DFT results

Within rev-vdW-DF2, CuGeO2 (C2/m) (under 3 GPa pressure) is found to have a unit-cell parameter a of 4.559 angstrom, a b lattice parameter of 4.096 angstrom, a unit-cell parameter c of 9.301 angstrom, a ρ of 6.455 g/cc, a mean nearest-neighbor separation of 1.999 angstrom and a ⟨d⟩ from the Cu site to its 5 NNs of 2.142 angstrom.
CdZnSnO4 (Pmma) (+3% uniaxial strain along [001], other dimensions held) was studied in GGA-PBEsol (remark: doubtful: the gap is so narrow that the bands may be inverted), where its effective mass of electrons equals 0.13 m_0.
Within DFT-LDA, Ge2HfN4 (Cc) ((100) in-plane biaxial strain of +1.5%, no out-of-plane cell relaxation) is found to have a calculated minimum vertical band gap of 1.446 eV.
Within GGA-PBE, Al2Fe4Tb (P4_2/mnm) is found to have a unit-cell parameter a of 7.154 angstrom and a unit-cell parameter c of 4.043 angstrom.
A sheet of WS2 (+0.5% uniaxial strain along a shortest lattice vector) was studied in GGA-PBE, where its min. optical phonon freq. at Γ (imag. as negative) equals 280.7 cm^-1.
Co2GeNi2Si3 (Pm) was studied in PET-OMat-S (machine-learned potential), where its E_f equals -0.44 eV per atom.
Within PET-OMat-S (machine-learned potential), CoCu3N (R3m) is found to have an E_f of 0.41 eV per atom.
Within CHGNet 0.3.0 (machine-learned potential), CeSi (Pnma) (under uniaxial strain of -2% in the [010] direction) is found to have a strain energy Es of 1.578 meV per atom and a uniaxial stress (tension positive) of -1.093 GPa.